crystal  space group  case  functional  remark  result
ordered GaP$_{0.5}$As$_{0.5}$  R3m, no. 160  keeping the In$_2$PAs lattice  DFT-PBEsol  -  lowest optical phonon at the zone centre (negative if imaginary) 73.96 cm⁻¹
LuGaO$_3$  P6$_3$/mmc, no. 194  ε_[1$\bar{1}$00] = -1.2%, uniaxial  MACE-MPA-0+D3(BJ) (machine-learned potential)  -  lowest optical phonon at the zone centre (negative if imaginary) 74.00 cm⁻¹
ordered AlAs$_{0.5}$Sb$_{0.5}$  R3m, no. 160  shear strain of +1.2% between the [0001] and [1$\bar{1}$00] directions  PBEsol+D3(BJ)  -  lowest optical phonon at the zone centre (negative if imaginary) 54.05 cm⁻¹
CaF2-type NiSi$_2$  -  (001) biaxial strain, ε = -1.2%  DFT-PBE  -  lowest optical phonon at the zone centre (negative if imaginary) 300.6 cm⁻¹
MgAgCd$_2$  Fm$\bar{3}$m, no. 225  -  PET-OMat-S (machine-learned potential)  -  lowest optical phonon at the zone centre (negative if imaginary) 91.93 cm⁻¹
Ag$_2$PtGa  F$\bar{4}$3m, no. 216  -  SevenNet-0 (machine-learned potential)  -  lowest optical phonon at the zone centre (negative if imaginary) 76.86 cm⁻¹
ordered CuIn$_{0.5}$Ga$_{0.5}$O$_2$  P$\bar{3}$m1, no. 164  -  r2SCAN+rVV10  -  lowest optical phonon at the zone centre (negative if imaginary) 42.95 cm⁻¹
TiW  P2$_1$/m, no. 11  (001) biaxial strain, ε = +1%  DFT-PBEsol  -  lowest optical phonon at the zone centre (negative if imaginary) 130.1 cm⁻¹
Li$_2$RhGa  F$\bar{4}$3m, no. 216  -  DFT-PBEsol  -  lowest optical phonon at the zone centre (negative if imaginary) 179.2 cm⁻¹
RbN$_2$  I4/mmm, no. 139  -  PET-OMat-S (machine-learned potential)  -  lowest optical phonon at the zone centre (negative if imaginary) 139.2 cm⁻¹
CuAlCl$_4$  P$\bar{4}$2c, no. 112  -  DFT-PBEsol  -  lowest optical phonon at the zone centre (negative if imaginary) 52.69 cm⁻¹; mean electronic relative permittivity 3.170; long-wavelength refractive index (mean over directions) 1.781; birefringence (extraordinary less ordinary index) 0.046
CrNbS4  P-6m2  -  rVV10  doubtful  lowest optical phonon at the zone centre (negative if imaginary) 25.36 cm⁻¹
Na$_2$LiSbO$_4$  P$\bar{6}$m2, no. 187  -  SevenNet-0 (machine-learned potential)  -  lowest optical phonon at the zone centre (negative if imaginary) 27.14 cm⁻¹
Pt3Cu  Pmmm  at 5 GPa  DFT-PBE  -  lowest optical phonon at the zone centre (negative if imaginary) 68.92 cm⁻¹
ThAu$_2$  P6/mmm, no. 191  under 4.5 GPa pressure  SevenNet-0 (machine-learned potential)  -  lowest optical phonon at the zone centre (negative if imaginary) 44.58 cm⁻¹
Ge$_5$Si  P3m1, no. 156  (0001) biaxial strain, ε = +1%  DFT-PBEsol  -  lowest optical phonon at the zone centre (negative if imaginary) 54.96 cm⁻¹
CuPt-ordered In$_{0.5}$Ga$_{0.5}$As  -  -  MACE-MPA-0 (machine-learned potential)  -  lowest optical phonon at the zone centre (negative if imaginary) 48.72 cm⁻¹
MnFe  P4/mmm, no. 123  (100) biaxial strain, ε = -1.5%  DFT-PBEsol  doubtful  lowest optical phonon at the zone centre (negative if imaginary) 168.2 cm⁻¹
hcp Co  P6$_3$/mmc, no. 194  under 5 GPa pressure  PET-OMat-S (machine-learned potential)  -  lowest optical phonon at the zone centre (negative if imaginary) 211.4 cm⁻¹
ordered InP$_{0.75}$As$_{0.25}$  Cm, no. 8  -  PET-OMat-S (machine-learned potential)  -  lowest optical phonon at the zone centre (negative if imaginary) 47.76 cm⁻¹
rock-salt TaC  Fm-3m  -1.6% biaxial strain in the (001) plane  PET-OMAD-S (machine-learned potential)  -  lowest optical phonon at the zone centre (negative if imaginary) 534.1 cm⁻¹
bixbyite In$_2$O$_3$  -  -  DFT-PBEsol  -  lowest optical phonon at the zone centre (negative if imaginary) 94.67 cm⁻¹; birefringence (extraordinary less ordinary index) 0.000
LaNiAg  P$\bar{6}$2m, no. 189  -  DFT-PBE  -  lowest optical phonon at the zone centre (negative if imaginary) 77.42 cm⁻¹
ordered Zr$_{0.25}$Ti$_{0.75}$Si  Pmmm, no. 47  -  PET-OMAD-S (machine-learned potential)  -  lowest optical phonon at the zone centre (negative if imaginary) -40.59 cm⁻¹